DFT results

With r2SCAN meta-GGA, we obtain for a neutral missing Mg atom in ordered Mg<sub>0.75</sub>Zn<sub>0.25</sub>O (Pm-3m) (supercell size: 32 atoms) (remark: doubtful: the moment doesn't fit the electron count, so bands are partly filled on this k-mesh) a net magnetic moment of the simulation cell (spin only) of 0.871 μ_B and a maximum site-projected spin moment of 0.058 μ_B.